Computed values

* SiC (P63mc), interstitial O at the threading edge (a-type) dislocation, 4H polytype, Burgers vector 1/3⟨11-20⟩, line along [0001], glide plane (1-100), lowest core structure found, one defect per 10.1 Å of line: r2SCAN meta-GGA nearest-neighbor distance of O in bulk, q = 0 1.41 Å, q_Löwdin(O), bulk, defect charge 0 -0.57 e, relaxation volume in the bulk, charge state 0 10.3 Å3
* Al (Fm-3m), interstitial O at the 1/2⟨110⟩ 60° dislocation, Burgers vector 1/2⟨110⟩, line along ⟨110⟩, glide plane (111), one defect per 8.5 Å of line: DFT (PBEsol) bulk value of the shortest O bond length 1.88 Å, net charge on the oxygen atom from Löwdin population analysis, in the bulk -0.74 e
* cubic AlSb (#216), substitutional O on the Sb site at the Sb-core 90° Shockley partial, Burgers vector 1/6⟨112⟩, line along ⟨110⟩, glide plane (111), core structure: glide set, with the double-period reconstruction, one defect per 17.5 Å of line: r2SCAN meta-GGA nearest-neighbor distance of O in bulk, q = -1 1.87 Å, q_Löwdin(O), bulk, defect charge -1 -0.82 e
* cubic Si (#227), O_Si at the 90° Shockley partial, Burgers vector 1/6⟨112⟩, line along ⟨110⟩, glide plane (111), core structure: glide set, with the single-period reconstruction, one defect per 15.4 Å of line: r2SCAN meta-GGA nearest-neighbor distance of O at the dislocation core, charge state 0 1.69 Å, Löwdin charge on O at the dislocation core in charge state 0 -0.77 e, lowest-energy site to core center distance (q = 0) 2.1 Å, excess Voronoi volume of its most stable site in the clean dislocation core, for charge state 0 -1.2 %